Crystal	Symmetry	System	observed	Method	Theoretical energy gap [eV]
SrBeSbH	P3m1	+1.5% uniaxial strain along [0001]	-	HSE	1.93
InAuNiSn	P3m1	-	-	optB88-vdW	0.00
WMoGe2Si2	Amm2	-	-	OFR2	0.00
LuCuO2	R-3m	+2% biaxial strain in the (10-10) plane, other dimensions held	-	GGA-PBEsol	2.22
La2PbSnO6	R-3	-	-	GW (G0W0@PBEsol)	3.49
K3F2Br	Immm	-	-	mTASK	10.05
Ba2SeH2	P-3m1	at 2 GPa	-	DD-r²SCANH	3.68
open-framework elemental silicon (Si24)	-	+0.8% uniaxial strain along [010]	unstrained Si (open-framework Si24, Cmcm): band gap = 1.3 eV (quasidirect)	HSE	1.06